Simulation summary

hydroxylated monoclinic ZrO2(-111), with 4.5 bridging OH per nm², Zr atom (in C9H17N2Zr; bonded to 2 N and 5 C, and to 2 O of the surface) of the adsorbed product of the step O-H* + ZrCp(NMe2)3 → O-Zr(C5H5)(NMe2)2* + HNMe2, coverage 0.75 per nm² by PBEsol ΔSCF on r²SCAN+rVV10 geometries (remark: not checked against measurements; the product may have lower forms; less sure for a transition metal in a compound) → core-level Zr 3d5/2 binding-energy shift (relative to Zr bonded to 3 N and 5 C in gaseous ZrCp(NMe2)3) 0.23 eV
(0001)-oriented 4H-SiC whose topmost Si atoms each carry one chemisorbed H, tetrakis(dimethylamido)hafnium adsorbed, cell footprint 0.98 nm², gas pressure set to 10 Pa by transition-state theory on rev-vdW-DF2//r²SCAN+rVV10 (remark: not checked against measurements; on the hexagonally stacked one of this polytype's two terraces) → lg θeq for molecular adsorption at 250 °C, with no reactions considered -10.6
gaseous ZrCl3I⁺, doublet, cation of: trichloroiodozirconium by ωB97X-D3(BJ) → zero-point energy 0.118 eV, harmonic frequency of the softest vibrational mode 29 cm-1, maximum harmonic vibrational wavenumber 486 cm-1
bare Mo(110) surface, reaction SiMe2(nOct)(NMe2) → SiMe2(nOct)* + NMe2* (SiMe2(nOct)(NMe2) = (dimethylamino)dimethyl(octyl)silane), lateral cell area: 1.54 nm² by optB88-vdW//r²SCAN+rVV10 (remark: r2SCAN+rVV10 missed its lab check on barriers; crowded by its periodic images) → activation energy Ea referenced to the adsorbed state 0.81 eV, apparent barrier (transition state vs. separated reactants) -1.19 eV